Simulation summary

| Compound | Space group | Method | Result |
|---|---|---|---|
| Ge1 Hg1 S4 Zn1 | No. 82 | hybrid DFT (HSE06) | theoretical least direct gap 2.80 eV; theoretical band gap with spin-orbit coupling 2.75 eV; density 4.69 g/cm³; energy above competing phases 10 meV/atom |
| Al3V(OH)12 | P1 | r2SCAN+rVV10 | volume 7 Å³/atom |